DFT results

* rhombohedral SrNiSi2 (space group R-3m, #166), point defect In_Si, 1 in 16: HSE energy of substitution 1.04 eV
* LuScMn4C4 (space group F222): r2SCAN+rVV10 formation energy -0.30 eV per atom
* La6GaSn2, (10-10) film, about 7 Å thick (on the ordered crystal's own axes), with Sc for the outermost La: DFT-LDA mean density of states in a window of roughly ±0.2 eV centred on EF 1.161 states/eV per atom
* tetragonal Sc2GaAlN4 (space group I-4, #82), point defect Ge_Al, 1 in 4: GGA-PBEsol calculated maximum gap around the Fermi energy 2.722 eV, calculated ε(lowest unoccupied) − ε(highest occupied) 0.000 eV
* pyrite-type PdN2 (space group Pa-3): r²SCAN calculated ε(lowest unoccupied) − ε(highest occupied) 0.066 eV
* monoclinic TiNb4 (space group C2/m, #12): HSE (remark: doubtful: it includes the strain energy of another functional's geometry) formation energy 0.02 eV per atom
* orthorhombic SrCaHgP2 (space group Cmc2_1, #36), neutral point defect P_Hg, 30-atom cell, from the pure elements: r²SCAN defect formation energy 1.67 eV
* rhombohedral Bi6MoO12 (space group R-3, #148): GGA-PBEsol average ε∞ 7.935, direction-averaged n(0) 2.817
* orthorhombic ZrNb2Ti3Ge2Si (space group Amm2, #38): DFT-LDA mean density of states in a window of roughly ±0.4 eV centred on EF 0.569 states/eV per atom
* karrooite (MgTi2O5) (space group Cmcm), Ta substituting for Ti, 1 in 12: r²SCAN total spin moment ms of the cell 1 μB, maximum spin magnetic moment on a single atom 0.116 μB
* triclinic CuS2C2O6F6 (space group P-1, #2), 2D sheet, 1 layer: HSE06+D3(BJ) electron affinity 4.65 eV
* monoclinic TaMo3ReS10 (space group Cm, #8): HSE06+D3(BJ) (remark: doubtful: it includes the strain energy of another functional's geometry) formation energy -1.04 eV per atom
* monoclinic ScIn2AlO6 (space group C2/m, #12), point defect As_O (3-fold site), 1 in 24: HSE calculated maximum gap around the Fermi energy 1.458 eV, calculated ε(lowest unoccupied) − ε(highest occupied) 1.458 eV, total spin moment ms of the cell 1 μB, maximum spin magnetic moment on a single atom 0.346 μB
* monoclinic RbO2F2(010) slab (space group C2/m, #12), 8.8 Å film: GGA-PBEsol (remark: doubtful: the cells may be in different spin or electronic states, so their differences needn't come from the stated change) surface energy σ -0.02 J/m2
* L21 TiFe2Si(110) slab, 6.0 Å film: r²SCAN (remark: doubtful) mean nearest-neighbour distance 2.386 Å, z_max − z_min of the slab's atomic positions 4.135 Å, shortest nearest-neighbor distance 2.329 Å
* orthorhombic ZrNbO4F (space group P222_1, #17), point defect S_O (next to 1 Nb), 1 in 16: GGA-PBEsol energy of substitution 3.48 eV